| crystal | case | theory | shortest C–Ru bond length between adsorbate and surface [angstrom] | C-C bond length of the adsorbed species [angstrom] | intra-adsorbate C–H bond length [angstrom] |
|---|---|---|---|---|---|
| CCHC adsorbed on Ru(0001) already carrying 9.8 O adatoms per square nanometre | periodic surface cell of 1.02 square nanometres | rev-vdW-DF2 | 2.00 | 1.44 | 1.10 |